First-principles data

| Compound | Case | Theory | Remark | Defect formation energy E_f for q = 0 [eV] |
|---|---|---|---|---|
| oxygen vacancy (V_O) in the vicinity of the SiO2/Ge(001) interface | 1.7 Å into the amorphous SiO2 from interface 2, at a site bonded to 2 Si, Fermi level at the VBM of Ge, against O2 molecules | HISS | one site in one model; not checked against measurements | 5.95 |